DFT results

AuCuSi in F$\bar{4}$3m, Pt replacing Cu, substituted fraction x = 1/8 by WC -> electronic DOS in a window of about ±0.4 eV centered on the Fermi energy 0.376 states/eV per atom
Sc$_{2}$ZnVO$_{6}$ in P1, N replacing O (site 3 of 6), substituted fraction x = 1/18 by HSE06 -> computed largest energy gap near the Fermi level 2.912 eV, computed HOMO-LUMO gap 2.912 eV, net spin magnetization integrated over the cell 2 μ_B, maximum spin magnetic moment on a single atom 0.800 μ_B